First-principles data

Si(100)-(2×1) passivated with one Cl per dimer atom (two per dimer), etch step (*Si)2(*SiCl)SiCl + Cl(g) → (*Si)2SiCl2 + *SiCl• (Cl• breaking the Si-Si dimer bond; biaxially strained by -2%), 1.14 nm² surface cell by r2SCAN+rVV10 (remark: this method missed its lab check on barriers; a barrierless path may exist; its electronic state is in doubt; semilocal DFT tends to lower or remove radicals' barriers; the saddle may be that of another motion) -> activation energy from an intermediate 0.06 eV, overall barrier (largest rise from any state to a later one) 0.06 eV
anatase TiO2(101) without adsorbates, reaction AlCl3 → AlCl2* + Cl* (dissociative adsorption), 1.16 nm² supercell by HSE06-D3(BJ)//r2SCAN+rVV10 (remark: r2SCAN+rVV10 missed its lab check on barriers) -> E_act (adsorbed reactants → TS) 0.95 eV, E(TS) − E(separated reactants) -1.91 eV, reverse barrier height 0.86 eV
germanium (100)-(2×1) surface whose dimers each carry one OH and one H, with OH always on the same side of the row, etch step (*Ge)2(*GeH)Ge(OH) + HCl(g) → (*Ge)2(*GeH)GeCl + H2O(g) (HCl replacing OH), the Ge atom with initial neighbours O 1.80 Å, Ge 2.44 Å, Ge 2.45 Å, Ge 2.52 Å, cleaving its 1.80 Å bond, 1.28 nm² slab cell by r2SCAN+rVV10 (remark: this method missed its lab check on barriers; a higher saddle may lie on the way; a proton is already shared or passed in the adsorbed state; the saddle covers only a later part of the step) -> E_act (adsorbed reactants → TS) 0.16 eV
α-cristobalite SiO2(101) with 4.9 Cl per nm², etch step (*O)2SiCl2 + HCl(g) → (*O)SiCl3 + *OH (HCl breaking the Si-O back bond; once the site has reacted with 1 HCl), 1.63 nm² cell by HSE06-D3(BJ)//r2SCAN+rVV10 (remark: r2SCAN+rVV10 missed its lab check on barriers) -> E_act (adsorbed reactants → TS) 1.60 eV, ΔE‡ measured from the separated reactants 1.45 eV, activation energy of the reverse reaction 0.52 eV, overall energy barrier (largest rise from any state to a later one) 1.60 eV
β-Si3N4(0001) surface with 6.0 NH2 groups and 6.0 NH groups per nm², etch step (*N)2(*NH)SiCl + HF(g) + H2O(g) → (*N)2(*NH)SiF + HCl(g) + H2O(g) (HF replacing Cl, with H2O as the proton's relay), 1.50 nm² surface cell by HSE06-D3(BJ)//r2SCAN+rVV10 with a ωB97M-V cluster correction (remark: r2SCAN+rVV10 missed its lab check on barriers; a higher saddle may lie on the way) -> E_act (adsorbed reactants → TS) 2.07 eV
(2×1) Si0.5Ge0.5(100) with one hydrogen atom chemisorbed on each atom of the surface dimers, etch step (*Ge)2(*SiH)Ge• + C2F6(g) → (*Ge)2(*SiH)GeF + CF3(CF2)(g) (the dangling bond taking F from C2F6), 1.22 nm² surface cell by r2SCAN+rVV10 (remark: this method missed its lab check on barriers; one random arrangement of the alloy; semilocal DFT tends to lower or remove radicals' barriers) -> E_act (adsorbed reactants → TS) 1.30 eV, ΔE‡ measured from the separated reactants 1.06 eV, E_a,rev (from adsorbed products) 0.87 eV, overall E_a (max. rise from any state to a later one, incl. desorption) 1.30 eV
otherwise hydrogen-terminated diamond(111), reaction B(CH3)3(g) → B(CH3)2* + CH3* (dissociative adsorption) at two neighbouring top atoms (bare C and bare C), 0.88 nm² surface cell by r2SCAN+rVV10 (remark: this method missed its lab check on barriers; a spin crossing wasn't calculated) -> barrier height referenced to the adsorbed state 0.43 eV, reverse reaction barrier 2.27 eV, overall energy barrier (largest rise from any state to a later one) 0.43 eV
H-covered Ge(001)-2×1, reaction Si3H8(g) + H* → SiH3* + Si2H6(g) (exchange with a surface group; the two bonds swap partners) at a surface Sn atom next to Ge, 2.56 nm² cell by ωB97M-V//r2SCAN+rVV10 (remark: not checked against measurements) -> barrier height referenced to the adsorbed state 2.12 eV, apparent barrier referenced to separated reactants 1.52 eV, E_a,rev (from adsorbed products) 2.37 eV, effective energy barrier including the desorption step (largest climb from any state to any later state) 2.12 eV
amorphous-state AlOF, ligand transfer F* + AlCl2(CH3) → Cl* + AlFCl(CH3), which hands Cl to a top Al atom (originally bonded to 4 F and 2 O), 1.39 nm² surface cell by r2SCAN+rVV10 (remark: this method missed its lab check on barriers; a lower path may exist; one site of one small amorphous model; the barrier may be largely the molecule's release from another site; the starting site has a lower form) -> E(TS) − E(adsorbed state) 1.36 eV, energy of the TS referenced to the separated reactants -0.38 eV, reverse activation barrier relative to the adsorbed products 1.11 eV
bare Cu2O(111), reaction InMe3 → InMe2* + Me* (dissociative adsorption), 1.24 nm² supercell by RPBE//r2SCAN+rVV10 (remark: r2SCAN+rVV10 missed its lab check on barriers; a lower path may exist; a more strongly bound state lies off this path; the gas binds more strongly elsewhere, from where a barrier would be higher; the reference surface relaxed to a lower form; the surface rearranged as it relaxed) -> E_act (adsorbed reactants → TS) 0.19 eV
hydroxylated α-Al2O3(0001), with 15.3 bridging OH per nm², reaction O-H* + (O)2Zr(NEtMe)2* → (O)3Zr(NEtMe)* + HNEtMe (later ligand exchange; following O-H* + Zr(NEtMe)4 → O-Zr(NEtMe)3* + HNEtMe and then O-H* + O-Zr(NEtMe)3* → (O)2Zr(NEtMe)2* + HNEtMe; the grafted Zr is bonded to two O and one OH of the surface), 1.37 nm² cell by RPBE//r2SCAN+rVV10 (remark: r2SCAN+rVV10 missed its lab check on barriers) -> reaction barrier 0.13 eV, activation barrier for the reverse reaction, starting from the adsorbed products 0.79 eV, overall E_a (max. rise from any state to a later state, incl. desorption) 0.13 eV
amorphous SiOCN containing 11 atomic percent hydrogen (modeled as Si40O40N18C10H14), reaction Si-O + H2S → Si-SH + H-O of one molecule with one Si-O bond, for the bond with the lowest-energy transition state found by r2SCAN+rVV10 (remark: barely checked against measurements; the glass is a bond-switching model; probably about 0.2 eV too low, to judge by coupled cluster on molecules) -> E_a (from the molecule's lowest state next to the bond) 1.53 eV
AlN(10-10), with one OH on each top Al and one H on each top N, etch step *Al + *OH + HI(g) → *Al-I + H2O(g) (HI turning OH into H2O), 0.93 nm² cell by rev-vdW-DF2//r2SCAN+rVV10 (remark: not checked against measurements; a higher saddle may lie on the way; no saddle was found; the surface is metastable, as it has a lower form) -> ΔE‡ relative to the initial state of the path 0.75 eV
TiSi2O6 with an amorphous structure, reaction Ti-O + NH3 → Ti-NH2 + H-O of one molecule with one Ti-O bond, attack at Ti 6-fold coordinated by O, leaving O 3-fold coordinated by Ti at 92° and 98° to the reacting bond, one 2.18 Å bond chosen for low product energy by rev-vdW-DF2 on r2SCAN+rVV10 geometries (remark: barely checked against measurements; a learned potential made the glass; other bonds change too; probably about 0.2 eV too low, to judge by coupled cluster on molecules; the search is unsure in glasses with a metal; includes the molecule's move from another atom, where it may react more easily) -> E_a (from the molecule's lowest state next to the bond) 1.13 eV
Al3O3N with an amorphous structure, reaction Al-O + NH3 → Al-NH2 + H-O of one molecule with one Al-O bond, for the bond with the lowest-energy transition state found by PBE0-D3(BJ) on r2SCAN+rVV10 geometries (remark: barely checked against measurements; a learned potential made the glass; probably about 0.2 eV too low, to judge by coupled cluster on molecules; the search is unsure in glasses with a metal; the attacked bond doesn't fully break; a higher saddle may lie on the way; includes the molecule's move from another atom, where it may react more easily) -> E_a (from the molecule's lowest state next to the bond) 0.55 eV
amorphous Si2N2O, reaction Si-N + CH3OH → Si-OCH3 + H-N of one molecule with one Si-N bond, at one 1.74 Å bond picked for a low product, with the attacked Si bonded to 1 O and 3 N, and the leaving N to 3 Si at angles of 115° and 121° to the bond by r2SCAN on r2SCAN+rVV10 geometries (remark: barely checked against measurements; a learned potential made the glass; other bonds change too; probably about 0.2 eV too low, to judge by coupled cluster on molecules; includes the molecule's move from another atom, where it may react more easily; the attacked bond doesn't fully break) -> E_a (from the molecule's lowest state next to the bond) 1.69 eV
SrTiO3 with an amorphous structure, reaction Ti-O + NH3 → Ti-NH2 + H-O of one molecule with one Ti-O bond, one typical site, d(Ti–O) = 1.78 Å, ∠Ti–O–X = 99°, 108° and 133° to this bond, attacked Ti coordination 4 O, leaving O coordination 1 Ti + 3 Sr by r2SCAN+rVV10 (remark: barely checked against measurements; a learned potential made the glass; other bonds change too; probably about 0.2 eV too low, to judge by coupled cluster on molecules; the search is unsure in glasses with a metal; includes the molecule's move from another atom, where it may react more easily; the attacked bond doesn't fully break) -> E_a (from the molecule's lowest state next to the bond) 1.56 eV
amorphous hydrogenated silicon-rich nitride (SiN:H) with 13 atomic percent hydrogen (simulation cell Si52N56H16), reaction Si-H + NH3 → Si-NH2 + H2 of one molecule with one Si-H bond, for a single site chosen for its low-energy transition state, bond length 1.48 Å, the Si under attack bound to 1 H and 3 N and the departing H to 1 Si by r2SCAN on r2SCAN+rVV10 geometries (remark: barely checked against measurements; the glass is a bond-switching model; other bonds change too; probably about 0.2 eV too low, to judge by coupled cluster on molecules; includes the molecule's move from another atom, where it may react more easily; a higher saddle may lie on the way) -> E_a (from the molecule's lowest state next to the bond) 1.38 eV
Cu(111) clean surface, reaction NMe2* → NMe* + CH3* (ligand's decomposition on a metal; following HNMe2 → NMe2* + H), 0.88 nm² surface cell by r2SCAN+rVV10 (remark: not checked against measurements) -> activation energy barrier (E_a) 1.75 eV, reverse reaction barrier 1.48 eV
H-covered GaN(0001)-2×2 with N adatoms, reaction NH2(g) + H* → NH3(g) (abstraction by a radical) at a surface N adatom, 1.05 nm² cell by r2SCAN+rVV10 (remark: this method missed its lab check on barriers; the products lie above the transition state; the saddle covers only part of the step; the saddle may be that of another motion) -> E_a (relative to the path's starting point) 0.42 eV, apparent barrier referenced to separated reactants -0.83 eV
a-SiC:H with 42 at.% H (modeled as Si40C44H60), reaction Si-Si + CH3OH → Si-OCH3 + H-Si of one molecule with one Si-Si bond, for the bond with the lowest-energy transition state found by r2SCAN+rVV10 (remark: barely checked against measurements; the glass is a bond-switching model; probably about 0.2 eV too low, to judge by coupled cluster on molecules) -> E_a (from the molecule's lowest state next to the bond) 1.68 eV
hydroxylated (-111) surface of monoclinic HfO2, bearing 2.3 terminal and 2.3 bridging OH groups per square nanometre, reaction O-H* + O-Ga(OH)2* → (O)2Ga(OH)* + H2O (condensation; following O-H* + GaMe3 → O-GaMe2* + CH4 and then O-GaMe2* + H2O → O-GaMe(OH)* + CH4 and then O-GaMe(OH)* + H2O → O-Ga(OH)2* + CH4; the grafted Ga is bonded to one O and one OH of the surface), 1.31 nm² surface cell by rev-vdW-DF2//r2SCAN+rVV10 (remark: not checked against measurements) -> activation energy barrier (E_a) 1.22 eV, E_a,rev (from adsorbed products) 0.29 eV, effective energy barrier including the desorption step (largest climb from any state to any later state) 1.96 eV
(2×2) reconstruction of clean InP(111)A, reaction PH2C(CH3)3(g) → PHC(CH3)3* + H* (dissociative adsorption; PHC(CH3)3 goes to the In atom and H to the P atom) at two bonded surface atoms (bare In and bare P), 1.80 nm² surface cell by rev-vdW-DF2//r2SCAN+rVV10 (remark: r2SCAN+rVV10 missed its lab check on barriers) -> barrier height referenced to the adsorbed state 1.09 eV, apparent barrier referenced to separated reactants 0.38 eV, reverse reaction barrier 0.93 eV
bare Ti-terminated TiN(111), etch step O3(g) → 3 O (each on 3 Ti) (O3 breaking its O-O bond), 0.93 nm² surface cell by r2SCAN+rVV10 (remark: not checked against measurements; no saddle was found; r2SCAN+rVV10's magnetism here may be an artefact) -> activation barrier from the start of the path 0.00 eV